Formula; Symmetry; Method; Bulk modulus [GPa]
Al3BC; #156; r2SCAN; 93